{"formula": "AlB4N5", "sg": "I-4", "xc": "PBEsol", "bulk modulus [GPa]": 333}
{"formula": "Ca2YCu3", "sg": "P4/mmm", "xc": "PET-MAD-S 1.6 (machine-learned potential)", "bulk modulus [GPa]": 48}
{"formula": "Sc7In", "sg": "Fm-3m", "xc": "PET-OMAD-S (machine-learned potential)", "bulk modulus [GPa]": 52}
{"formula": "ordered ZnIn1.5Al0.5O4", "sg": "R-3m", "xc": "PBEsol", "bulk modulus [GPa]": 157}
{"formula": "V3PtN", "sg": "Pmmm", "xc": "MACE-MPA-0 (machine-learned potential)", "bulk modulus [GPa]": 194}
{"formula": "Cs2AuSb", "sg": "Cmcm", "xc": "PET-OMat-S (machine-learned potential)", "bulk modulus [GPa]": 13}
{"formula": "ZrIr2Zn", "sg": "P4/mmm", "xc": "MACE-MPA-0 (machine-learned potential)", "bulk modulus [GPa]": 219}
{"formula": "SrMgCu2Hg2", "sg": "P-3m1", "xc": "PET-OMAD-S (machine-learned potential)", "bulk modulus [GPa]": 57}
{"formula": "AlVW", "sg": "P3m1", "xc": "PBEsol", "bulk modulus [GPa]": 207}
{"formula": "Ta2PdSb3", "sg": "P-4m2", "xc": "HSE06", "bulk modulus [GPa]": 147}
{"formula": "ordered SiTe0.5S1.5", "sg": "C2", "xc": "PET-MAD-S 1.6 (machine-learned potential)", "bulk modulus [GPa]": 28}
{"formula": "Zr3VC4", "sg": "Cmmm", "xc": "HSE06", "bulk modulus [GPa]": 254}